gaseous MnCl2, name: manganese dichloride; binary-encounter-Bethe (BEB) theory on G0W0 levels//ωB97X-D3(BJ) (remark: not checked against measurements); maximum total ionisation cross section by electron impact 10.2 Å²; peak position of the electron-impact ionization cross section 74 eV
gaseous ZnMe(OSiMe3), name: methyl(trimethylsiloxo)zinc; binary-encounter-Bethe (BEB) theory on G0W0 levels//ωB97X-D3(BJ) (remark: this method missed its lab check); maximum total ionisation cross section by electron impact 20.6 Å²
gaseous B(SiMe3)Cl2, name: dichloro(trimethylsilyl)borane; binary-encounter-Bethe (BEB) theory on Hartree-Fock orbitals with an ωB97M-V threshold (remark: this method missed its lab check); maximum total ionisation cross section by electron impact 19.5 Å²
gaseous W(C2H4)(CO)4, name: tetracarbonyl(ethylene)tungsten; binary-encounter-Bethe (BEB) theory on G0W0 levels//ωB97X-D3(BJ) (remark: not checked against measurements); maximum total ionisation cross section by electron impact 23.9 Å²; peak position of the electron-impact ionization cross section 80 eV
gaseous PHMe2, name: dimethylphosphine; binary-encounter-Bethe (BEB) theory on G0W0 levels//ωB97X-D3(BJ) (remark: this method missed its lab check); maximum total ionisation cross section by electron impact 10.8 Å²
gaseous ZnMe(dmp), name: (3-dimethylaminopropyl)(methyl)zinc; binary-encounter-Bethe (BEB) theory on G0W0 levels//ωB97X-D3(BJ) (remark: this method missed its lab check); maximum total ionisation cross section by electron impact 23.1 Å²
gaseous Ti(C5Me5)(OMe), name: methoxo(pentamethylcyclopentadienyl)titanium; binary-encounter-Bethe (BEB) theory on G0W0 levels//ωB97X-D3(BJ) (remark: not checked against measurements); maximum total ionisation cross section by electron impact 37.0 Å²; peak position of the electron-impact ionization cross section 72 eV
gaseous Ir(OMe)2, name: dimethoxoiridium; binary-encounter-Bethe (BEB) theory on G0W0 levels//ωB97X-D3(BJ) (remark: not checked against measurements; a ground state's spin is unsure); maximum total ionisation cross section by electron impact 17.2 Å²; peak position of the electron-impact ionization cross section 76 eV